DFT results

| Formula | Case | Theory | Result |
|---|---|---|---|
| first transition state in the aqueous cleavage of the Ge-O bond of GeH2(SiH3)-OH (a cluster model of SiGe) by acid hydrolysis with H3O⁺ | 3 further explicit waters, etchant at 1 mol/L, associative path; at this point: Ge-O forms and H transfer | ωB97M-V/SMD//B3LYP-D4 | bond order (Wiberg) of the Ge–O linkage to the departing fragment 0.60; IAO net charge q(Ge) of the central atom 0.63 e; IAO charge q(O) of the leaving atom -0.77 e; WBI of the forming Ge–O bond 0.07 |
| third intermediate in the aqueous cleavage of the Ge-O bond of GeCl(OH)2-OGeH3 (a cluster model of GeO2) by water | 3 further explicit waters, in pure water, associative path; at this point: adduct | ωB97M-V/SMD//B3LYP-D4 | bond order (Wiberg) of the Ge–O linkage to the departing fragment 0.48; IAO net charge q(Ge) of the central atom 1.62 e; IAO charge q(O) of the leaving atom -0.79 e |
| third intermediate in the aqueous cleavage of the Ge-O bond of GeF3-OSiH3 (a cluster model of SiGe's oxide) by HCl | 3 further explicit waters, etchant at 1 mol/L, its parts already together, associative path; at this point: adduct | ωB97M-V/SMD//B3LYP-D4 | bond order (Wiberg) of the Ge–O linkage to the departing fragment 0.42; IAO net charge q(Ge) of the central atom 1.69 e; IAO charge q(O) of the leaving atom -0.83 e; Wiberg bond order of the new Ge–Cl bond 0.73 |
| TS1 (Ge(OH)$_3$-OGe(OH)$_3$ + H$_2$SO$_4$, Ge–O cleavage, GeO$_2$ cluster model, aq.) | 3 further explicit waters, etchant at 1 mol/L, its parts already together, associative path; at this point: Ge-O forms and H transfer | ωB97M-V/SMD//B3LYP-D4 | bond order (Wiberg) of the Ge–O linkage to the departing fragment 0.72; IAO net charge q(Ge) of the central atom 1.75 e; IAO charge q(O) of the leaving atom -0.92 e; WBI of the forming Ge–O bond 0.36 |
| second transition state in the aqueous cleavage of the Ge-O bond of GeH3-OH by H3PO4 | 3 further explicit waters, etchant at 1 mol/L, associative path; at this point: Ge-O breaks and H transfer | ωB97M-V/SMD//B3LYP-D4 | bond order (Wiberg) of the Ge–O linkage to the departing fragment 0.21; IAO net charge q(Ge) of the central atom 0.79 e; IAO charge q(O) of the leaving atom -0.72 e |
| TS2 structure for aqueous-phase Ge–O scission of GeH$_2$(SiH$_3$)-OH (a molecular model of SiGe) by the HF$_2$⁻ anion | 3 further explicit waters, etchant at 1 mol/L, associative path; at this point: 2 H transfers | ωB97M-V/SMD//B3LYP-D4 | bond order (Wiberg) of the Ge–O linkage to the departing fragment 0.46; IAO net charge q(Ge) of the central atom 0.67 e; IAO charge q(O) of the leaving atom -0.85 e |
| the second intermediate in the aqueous cleavage of the Ge-O bond of Ge(OH)2F-OSiH3 (a cluster model of SiGe's oxide) by HF2⁻ | 3 further explicit waters, etchant at 1 mol/L, associative path; at this point: adduct | ωB97M-V/SMD//B3LYP-D4 | bond order (Wiberg) of the Ge–O linkage to the departing fragment 0.50; IAO net charge q(Ge) of the central atom 1.78 e; IAO charge q(O) of the leaving atom -0.96 e |
| second intermediate in the cleavage of the Ge–O bond of the GeO$_2$ cluster model Ge(OH)$_3$-OGe(OH)$_3$ by HF$_2$⁻ in aqueous solution | 3 further explicit waters, etchant at 1 mol/L, associative path; at this point: adduct | ωB97M-V/SMD//B3LYP-D4 | bond order (Wiberg) of the Ge–O linkage to the departing fragment 0.42; IAO net charge q(Ge) of the central atom 1.78 e; IAO charge q(O) of the leaving atom -0.81 e; Wiberg bond order of the new Ge–F bond 0.51 |
| fourth transition state in the aqueous cleavage of the Ge-O bond of Ge(OH)3-OGeH3 (a cluster model of GeO2) by water | 3 further explicit waters, in pure water, associative path; at this point: Ge-O breaks | ωB97M-V/SMD//B3LYP-D4 | bond order (Wiberg) of the Ge–O linkage to the departing fragment 0.21; IAO net charge q(Ge) of the central atom 1.74 e; IAO charge q(O) of the leaving atom -0.83 e |
| third transition state in the aqueous cleavage of the Ge-O bond of Ge(OH)3-OSiH3 (a cluster model of SiGe's oxide) by NH3 | 3 further explicit waters, etchant at 1 mol/L, associative path; at this point: 2 H transfers | ωB97M-V/SMD//B3LYP-D4 | bond order (Wiberg) of the Ge–O linkage to the departing fragment 0.42; IAO net charge q(Ge) of the central atom 1.65 e; IAO charge q(O) of the leaving atom -0.91 e |
| the intermediate in the aqueous cleavage of the Ge-O bond of Ge(GeH3)3-OGeH3 (a cluster model of germanium's native oxide) by OH⁻ | 3 further explicit waters, etchant at 1 mol/L, associative path; at this point: adduct | ωB97M-V/SMD//B3LYP-D4 | bond order (Wiberg) of the Ge–O linkage to the departing fragment 0.45; IAO net charge q(Ge) of the central atom 0.46 e; IAO charge q(O) of the leaving atom -0.97 e |
| the second intermediate in the aqueous cleavage of the Ge-O bond of Ge(OH)3-OGe(OH)3 (a cluster model of GeO2) by H2PO4⁻ | 3 further explicit waters, etchant at 1 mol/L, associative path; at this point: adduct | ωB97M-V/SMD//B3LYP-D4 | bond order (Wiberg) of the Ge–O linkage to the departing fragment 0.30; IAO net charge q(Ge) of the central atom 1.74 e; IAO charge q(O) of the leaving atom -0.81 e |
| transition state 2 for aqueous-phase rupture of the Ge–O bond by F⁻ in a Ge(OH)F$_2$-OGe(OH)$_3$ cluster representing GeO$_2$ | 3 further explicit waters, etchant at 1 mol/L, associative path; at this point: Ge-O forms | ωB97M-V/SMD//B3LYP-D4 | bond order (Wiberg) of the Ge–O linkage to the departing fragment 0.67; IAO net charge q(Ge) of the central atom 1.83 e; IAO charge q(O) of the leaving atom -0.92 e; WBI of the forming Ge–O bond 0.07 |
| the third intermediate in the aqueous cleavage of the Ge-O bond of GeF3-OGe(OH)3 (a cluster model of GeO2) by HF with H3O⁺ | 3 further explicit waters, etchant at 1 mol/L, its parts already together, associative path; at this point: adduct | ωB97M-V/SMD//B3LYP-D4 | bond order (Wiberg) of the Ge–O linkage to the departing fragment 0.41; IAO net charge q(Ge) of the central atom 1.88 e; IAO charge q(O) of the leaving atom -0.77 e |
| TS1 (Ge(OH)$_3$-OGe(OH)$_3$ + HCl, Ge–O cleavage, GeO$_2$ cluster model, aq.) | 3 further explicit waters, etchant at 1 mol/L, its parts already together, associative path; at this point: Ge-Cl forms | ωB97M-V/SMD//B3LYP-D4 | bond order (Wiberg) of the Ge–O linkage to the departing fragment 0.70; IAO net charge q(Ge) of the central atom 1.71 e; IAO charge q(O) of the leaving atom -0.93 e; WBI of the forming Ge–Cl bond 0.23 |
| first transition state in the aqueous cleavage of the Ge-O bond of Ge(OH)3-OH by HF2⁻ | 3 further explicit waters, etchant at 1 mol/L, associative path; at this point: Ge-F forms | ωB97M-V/SMD//B3LYP-D4 | bond order (Wiberg) of the Ge–O linkage to the departing fragment 0.77; IAO net charge q(Ge) of the central atom 1.76 e; IAO charge q(O) of the leaving atom -0.87 e; WBI of the forming Ge–F bond 0.16 |
| transition state 3 in the aqueous-phase Ge–O scission of the GeO$_2$ model cluster Ge(OH)$_2$F-OGe(OH)$_3$ by HCl | 3 further explicit waters, etchant at 1 mol/L, its parts already together, associative path; at this point: Ge-O breaks | ωB97M-V/SMD//B3LYP-D4 | bond order (Wiberg) of the Ge–O linkage to the departing fragment 0.09; IAO net charge q(Ge) of the central atom 1.66 e; IAO charge q(O) of the leaving atom -0.85 e |
| first intermediate in the aqueous cleavage of the Ge-O bond of GeCl3-OGeH3 (a cluster model of GeO2) by H2O2 (keeping its O-O bond) | 3 further explicit waters, etchant at 1 mol/L, associative path; at this point: adduct | ωB97M-V/SMD//B3LYP-D4 | bond order (Wiberg) of the Ge–O linkage to the departing fragment 0.75; IAO net charge q(Ge) of the central atom 1.27 e; IAO charge q(O) of the leaving atom -0.89 e |